DFT results

Task: estimate the r2SCAN result for NASICON-type AgTi2(PO4)3.
Answer: electron effective mass in the ab plane 16 m0 and effective electron mass in the c direction 13 m0

Task: estimate the r2SCAN+rVV10 result for triclinic (NH4)2Zn2P6O18·8H2O (#2).
Answer: me* at 16° from [1−1−1] 0.52 m0 and effective electron mass m*e (⊥ to that direction) 0.51 m0

Q: What does r2SCAN+U give for monoclinic MnPd2F8 (manganese palladium fluoride) (#15)?
A: The effective electron mass in the c direction is 1.2 m0, the electron effective mass m* parallel to the reciprocal axis a* is 13 m0 and the effective mass of electrons along the crystallographic b axis is 16 m0.

Q: What does r2SCAN+U give for CeBiO2Cl2 (P4mm)?
A: The electron effective mass in the ab plane is 0.33 m0 and the effective electron mass in the c direction is 0.38 m0.

Task: estimate the r2SCAN+rVV10 result for NaLiGe2Br6 (C2/c).
Answer: effective mass of electrons along the crystallographic b axis 0.51 m0, effective mass of electrons in the [10−1] direction 1.4 m0 and electron effective mass in a direction tilted 25 degrees from the perpendicular to the ab plane 4.2 m0

Q: What does r2SCAN give for orthorhombic LiNbO3 (lithium niobium oxide) (#62)?
A: The effective mass of electrons along the crystallographic b axis is 0.53 m0, the me*[100] is 0.74 m0 and the effective electron mass in the c direction is 0.82 m0.

Q: What does r2SCAN give for CuScSnSe3 (P21/m)?
A: The me* at 24° from [101] is 0.28 m0, the effective mass of electrons along the crystallographic b axis is 0.83 m0 and the me* at 7° from [10−1] is 3.9 m0.

Task: estimate the r2SCAN+U result for monoclinic Li4MnCr3O8 (lithium manganese chromium oxide) (#12).
Answer: effective mass of electrons along the crystallographic b axis 1.4 m0 and electron effective mass in a direction tilted 23 degrees from the perpendicular to the ab plane 33 m0

Q: What does r2SCAN+U+rVV10 give for trigonal RbLiFe2I8 (rubidium lithium iron iodide) (#147)?
A: The electron effective mass in the ab plane is 8.6 m0 and the effective electron mass in the c direction is 27 m0.

Task: estimate the r2SCAN+rVV10 result for rhombohedral Rb3Ce3ZrSe8 (rubidium cerium zirconium selenide) (#166).
Answer: electron effective mass in the ab plane 0.80 m0 and effective electron mass in the c direction 2.1 m0

Q: What does r2SCAN+U give for trigonal MgFeTeO6 (#149)?
A: The electron effective mass in the ab plane is 4.9 m0 and the effective electron mass in the c direction is 2.4 m0.

Task: estimate the r2SCAN result for FrLuF4 (C2/c).
Answer: effective electron mass at 3° to the c direction 0.46 m0, effective mass of electrons along the crystallographic b axis 0.49 m0 and effective mass of electrons at an angle of 3° to the normal of the (100) plane 0.57 m0